Simulation summary

CuIrNi2Al4 [Pmm2] by MACE-MPA-0 (machine-learned potential) => bulk elastic modulus 181 GPa
Lu3In3Se2S4 [P1] by DFT-PBEsol => bulk elastic modulus 32 GPa
rhombohedral Ti₂Nb₂CrN₅ [R3m, #160] by MACE-MPA-0 (machine-learned potential) => bulk elastic modulus 276 GPa
tetragonal MgHg₄Se₂Te₃ [I4̄m2, #119] by DFT-r2SCAN => bulk elastic modulus 43 GPa
CSi5 [R32] by DFT-r2SCAN => bulk elastic modulus 108 GPa
tetragonal Fe₄Al₃ [I4/mmm, #139] by PET-OMat-S (machine-learned potential) => bulk elastic modulus 119 GPa
tetragonal Ir₂CoAl₃ [P4/mmm, #123] by MACE-MPA-0 (machine-learned potential) => bulk elastic modulus 239 GPa
orthorhombic SrCaCuO₂F₂ [Cmcm, #63] by DFT-PBEsol => bulk elastic modulus 106 GPa
cubic TiMo₃ [Fm3̄m, #225] by DFT-r2SCAN => bulk elastic modulus 231 GPa
UPdSn [P6/mmm] by DFT-PBEsol => bulk elastic modulus 120 GPa
RaO [P63mc] by DFT-HSE06 => bulk elastic modulus 36 GPa
AgCuBi [I4/mmm] by DFT (LDA) => bulk elastic modulus 91 GPa